Calculated properties

| Formula | Space group | Case | Theory | Remark | Result |
|---|---|---|---|---|---|
| HgZn5S5Se | P3m1 | uniaxially strained by -2.4% along [0001] | HSE06 | - | calculated lowest direct band-gap energy E_dir 2.186 eV; median photon energy of the optical transitions 7.292 eV; E_strain 4.413 meV atom⁻¹; applied uniaxial stress (σ > 0 for tension) -2.664 GPa |
| K2NaYCl6 | R-3 | +3% biaxial strain in the (0001) plane, other dimensions held | LDA (VWN) | - | calculated lowest direct band-gap energy E_dir 4.826 eV |
| KRhSe2 | R-3m | uniaxially strained by +2% along [0001] | DSH | - | calculated lowest direct band-gap energy E_dir 2.278 eV |
| ZnAg2SiTe3S | P1 | - | TASK | - | calculated lowest direct band-gap energy E_dir 1.904 eV |
| BaSrZnP2 | Cmc21 | - | HSE06 | - | calculated lowest direct band-gap energy E_dir 1.463 eV |
| C14H8S6 | P21/c | under 3 GPa pressure | DD-RSH-CAM | - | calculated lowest direct band-gap energy E_dir 2.450 eV |
| SbS2 | C2/m | -3% biaxial strain parallel to (001) | rev-vdW-DF2 | - | calculated lowest direct band-gap energy E_dir 1.292 eV |
| ZnSiPAs | Cc | - | DSH | - | calculated lowest direct band-gap energy E_dir 1.777 eV |
| C10H18Br2N4S2Sn | P-1 | +2.4% uniaxial strain along [010], other dimensions held | HISS | doubtful: the cells may differ in a second way, such as a distortion that only some of them made, so their differences needn't come from the stated change | calculated lowest direct band-gap energy E_dir 5.002 eV; reciprocal of the direction-averaged inverse hole effective mass 2.906 mₑ |
| AlInSe3 | R3m | - | HSE06+D3(BJ) | - | calculated lowest direct band-gap energy E_dir 2.126 eV |
| ordered Mg0.4Cd0.4Hg0.2Te | Cm | -2% biaxial strain parallel to (001) | r2SCAN | - | calculated lowest direct band-gap energy E_dir 1.379 eV |
| Sr3Bi2Se6 | R-3m | uniaxially strained by +2.4% along [1-100] | HSE06+D3(BJ) | - | calculated lowest direct band-gap energy E_dir 1.176 eV |